Simulation summary

[detailed balance with unit sticking on r2SCAN+rVV10//rev-vdW-DF2] MoO3_ads on molybdenum (321) (remark: the same calculation in rev-vdW-DF2 missed its lab check on binding energies): common logarithm of the desorption rate coefficient k_des in s⁻¹ at 200 °C = -66.2, common logarithm of the desorption rate coefficient k_des in s⁻¹ at 300 °C = -51.5, common logarithm of the desorption rate coefficient k_des in s⁻¹ at 400 °C = -41.2
[detailed balance with unit sticking on r2SCAN+rVV10//rev-vdW-DF2] SiF(CH3)3_ads on ruthenium (0001) (remark: the same calculation in rev-vdW-DF2 missed its lab check on binding energies): common logarithm of the desorption rate coefficient k_des in s⁻¹ at 200 °C = 9.2, common logarithm of the desorption rate coefficient k_des in s⁻¹ at 300 °C = 10.3, common logarithm of the desorption rate coefficient k_des in s⁻¹ at 400 °C = 11.0
[detailed balance with unit sticking on rev-vdW-DF2] Hacac adsorbed on Ru/Si-terminated CsCl-type RuSi(110), Hacac: acetylacetone (enol) (remark: this method missed its lab check on binding energies): common logarithm of the desorption rate coefficient k_des in s⁻¹ at 200 °C = 10.7, common logarithm of the desorption rate coefficient k_des in s⁻¹ at 300 °C = 12.2, common logarithm of the desorption rate coefficient k_des in s⁻¹ at 400 °C = 13.2
[detailed balance with unit sticking on RPBE//rev-vdW-DF2] WOCl2_ads on tungsten (110) (remark: the same calculation in rev-vdW-DF2 missed its lab check on binding energies; may be bound too weakly, as this method favours another spin; some starts fell apart, so it may be short-lived): common logarithm of the desorption rate coefficient k_des in s⁻¹ at 200 °C = -20.7, common logarithm of the desorption rate coefficient k_des in s⁻¹ at 300 °C = -13.9, common logarithm of the desorption rate coefficient k_des in s⁻¹ at 400 °C = -9.1
[detailed balance with unit sticking on r2SCAN+rVV10//rev-vdW-DF2] HCHO on the mixed aluminum/scandium-terminated Al3Sc (111) surface (remark: the same calculation in rev-vdW-DF2 missed its lab check on binding energies): common logarithm of the desorption rate coefficient k_des in s⁻¹ at 200 °C = -7.7, common logarithm of the desorption rate coefficient k_des in s⁻¹ at 300 °C = -3.4, common logarithm of the desorption rate coefficient k_des in s⁻¹ at 400 °C = -0.3
[detailed balance with unit sticking on optB88-vdW//rev-vdW-DF2] adsorbed Al(CH3O)(CH3)2 on Al-terminated Al3Ta(110) (remark: the same calculation in rev-vdW-DF2 missed its lab check on binding energies): common logarithm of the desorption rate coefficient k_des in s⁻¹ at 200 °C = -1.6, common logarithm of the desorption rate coefficient k_des in s⁻¹ at 300 °C = 1.9, common logarithm of the desorption rate coefficient k_des in s⁻¹ at 400 °C = 4.4
[detailed balance with unit sticking on optB88-vdW//rev-vdW-DF2] cyclo[CH(SiCl3)CHCHCHCH] adsorbed on Si-terminated TaSi2(10-12) (remark: the same calculation in rev-vdW-DF2 missed its lab check on binding energies): common logarithm of the desorption rate coefficient k_des in s⁻¹ at 200 °C = 6.2, common logarithm of the desorption rate coefficient k_des in s⁻¹ at 300 °C = 8.5, common logarithm of the desorption rate coefficient k_des in s⁻¹ at 400 °C = 10.0
[detailed balance with unit sticking on r2SCAN+rVV10//rev-vdW-DF2] adsorbed MoO2Cl on the Mo–Si-terminated t-MoSi2(110) surface (t = tetragonal) (remark: the same calculation in rev-vdW-DF2 missed its lab check on binding energies): common logarithm of the desorption rate coefficient k_des in s⁻¹ at 200 °C = -29.3, common logarithm of the desorption rate coefficient k_des in s⁻¹ at 300 °C = -21.0, common logarithm of the desorption rate coefficient k_des in s⁻¹ at 400 °C = -15.2
[detailed balance with unit sticking on rev-vdW-DF2] SiF(CH3)3 adsorbed on Pt(111) (remark: this method missed its lab check on binding energies): common logarithm of the desorption rate coefficient k_des in s⁻¹ at 200 °C = 10.6, common logarithm of the desorption rate coefficient k_des in s⁻¹ at 300 °C = 11.3, common logarithm of the desorption rate coefficient k_des in s⁻¹ at 400 °C = 11.9
[detailed balance with unit sticking on optB88-vdW//rev-vdW-DF2] CH3CCH_ads on copper (111) (remark: the same calculation in rev-vdW-DF2 missed its lab check on binding energies): common logarithm of the desorption rate coefficient k_des in s⁻¹ at 200 °C = 4.0, common logarithm of the desorption rate coefficient k_des in s⁻¹ at 300 °C = 6.2, common logarithm of the desorption rate coefficient k_des in s⁻¹ at 400 °C = 7.7
[detailed balance with unit sticking on optB88-vdW//rev-vdW-DF2] SiCl2 adsorbed on Si-terminated IrSi(011) (axes b < a < c) (remark: the same calculation in rev-vdW-DF2 missed its lab check on binding energies; some starts fell apart, so it may be short-lived): common logarithm of the desorption rate coefficient k_des in s⁻¹ at 200 °C = -13.4, common logarithm of the desorption rate coefficient k_des in s⁻¹ at 300 °C = -8.2, common logarithm of the desorption rate coefficient k_des in s⁻¹ at 400 °C = -4.5
[detailed balance with unit sticking on optB88-vdW//rev-vdW-DF2] AlH2(CH3)(ads) on Al-terminated CuAl2(001), θ phase (remark: the same calculation in rev-vdW-DF2 missed its lab check on binding energies): common logarithm of the desorption rate coefficient k_des in s⁻¹ at 200 °C = -2.0, common logarithm of the desorption rate coefficient k_des in s⁻¹ at 300 °C = 1.3, common logarithm of the desorption rate coefficient k_des in s⁻¹ at 400 °C = 3.6
[detailed balance with unit sticking on RPBE//rev-vdW-DF2] CH3I* on the N-terminated ε-TaN(10-11) surface (remark: the same calculation in rev-vdW-DF2 missed its lab check on binding energies): common logarithm of the desorption rate coefficient k_des in s⁻¹ at 200 °C = 7.7, common logarithm of the desorption rate coefficient k_des in s⁻¹ at 300 °C = 8.9, common logarithm of the desorption rate coefficient k_des in s⁻¹ at 400 °C = 9.8
[detailed balance with unit sticking on rev-vdW-DF2] CH3 adsorbed at the Ni-terminated (100) face of δ-Ni2Si, with axes b < a < c (remark: this method missed its lab check on binding energies): common logarithm of the desorption rate coefficient k_des in s⁻¹ at 200 °C = -5.4, common logarithm of the desorption rate coefficient k_des in s⁻¹ at 300 °C = -1.6, common logarithm of the desorption rate coefficient k_des in s⁻¹ at 400 °C = 1.1
[detailed balance with unit sticking on optB88-vdW//rev-vdW-DF2] adsorbed AlHI2 on Al-terminated RuAl(100) (remark: the same calculation in rev-vdW-DF2 missed its lab check on binding energies): common logarithm of the desorption rate coefficient k_des in s⁻¹ at 200 °C = -11.1, common logarithm of the desorption rate coefficient k_des in s⁻¹ at 300 °C = -6.1, common logarithm of the desorption rate coefficient k_des in s⁻¹ at 400 °C = -2.6
[detailed balance with unit sticking on optB88-vdW//rev-vdW-DF2] SiO_ads on rhodium (111) (remark: the same calculation in rev-vdW-DF2 missed its lab check on binding energies): common logarithm of the desorption rate coefficient k_des in s⁻¹ at 200 °C = -13.4, common logarithm of the desorption rate coefficient k_des in s⁻¹ at 300 °C = -8.3, common logarithm of the desorption rate coefficient k_des in s⁻¹ at 400 °C = -4.8